Calculated properties

compound	symmetry	method	result
tetragonal Rh₄NiV₄	I4/mmm, No. 139	r2SCAN+SOC	V orbital moment for magnetization along [0 1 −0.23] -0.006 μ_B; Ni orbital moment for magnetization along [0 1 −0.23] 0.002 μ_B
tetragonal Co₃Mn	I4/mmm, No. 139	r2SCAN+SOC	anisotropy constant K -0.32 MJ/m³; magneto-crystalline anisotropy energy E_MCA -0.023 meV per magnetic atom
SrTa₄O₁₁(101̄2)/scandium nitride (100)	-	r2SCAN+rVV10 with HSE06 band edges	valence band offset of SrTa₄O₁₁ with respect to ScN -2.66 eV; conduction band offset of SrTa₄O₁₁ with respect to ScN 1.31 eV
orthorhombic IrRh₂Mo	Ama2, No. 40	r2SCAN	V_zz at the Ir nucleus -5.49 ×10²¹ V/m²; (V_xx − V_yy)/V_zz at the Ir site 0.31